{"compound": "amorphous In-Zn mixed oxide with a molar In-to-Zn ratio of 2:1", "system": "O atom (bonded to 3 In; 3.00 Å from the defect) (the higher in coupling of 2 such) at an O vacancy (charge +2; the missing O was bonded to 3 In and 1 Zn; nearest metals Zn at 2.0 Å, In at 2.4 Å, In at 2.5 Å, In at 2.6 Å and In at 3.3 Å)", "method": "LAK on r²SCAN geometries", "remark": "such values missed their lab check; a learned potential made the glass", "quadrupole coupling C_Q of ¹⁷O [MHz]": 3.93}
{"compound": "clean (110) facet of RuAl", "system": "ordered monolayer of the carboxylic acid C7HF5O2 (R-COOH → RCOO* + ½ H2, R = pentafluorophenyl), molecules packed at 2.66 per nm², 1 to a cell", "method": "rev-vdW-DF2", "remark": "r2SCAN+rVV10's magnetism here may be an artefact", "mean number of bonds to the surface [per molecule]": 2, "mean bond length from the molecule's O to the surface's Ru [Å]": 2.10}